Ru on Ti's site in tetragonal SrTiO3 [I4/mcm] (charge +1, spin 3/2, about C1 symmetry, nucleus: Ru with 6 O at 1.90 to 1.96 Å, part of the defect and with the most spin) was studied in DFT-HSE06 (remark: transition-metal guests' couplings missed their lab check; some of the distortion may be the host's own; the orbital term is left out, and may be large), where its principal ¹⁰¹Ru hyperfine value (smallest in size) equals 68.9 MHz, its principal ¹⁰¹Ru hyperfine value (middle in size) equals 69.0 MHz, its principal ¹⁰¹Ru hyperfine value (largest in size) equals 69.2 MHz and its core-polarization part of the isotropic ¹⁰¹Ru hyperfine coupling equals 20.2 MHz.